First-principles data

formula; symmetry; functional; result
Hf2CuGe4(131) slab; Cmcm, #63; LDA; work function 4.6 eV
NaCd2; P6/mmm, #191; r2SCAN+rVV10; "width of the hyperbolic range of photon energy 0.00 eV; chroma C* 4; lightness L* 91; redness a* -4; yellowness b* -2; least plasma energy over polarisations 6.40 eV"
CaAu2Si2; I4/mmm, #139; r²SCAN; formation energy -0.5 eV per atom
Ca3Rh4Ga4; I-43m; GGA-PBEsol; net magnetic moment 0.0 μB per atom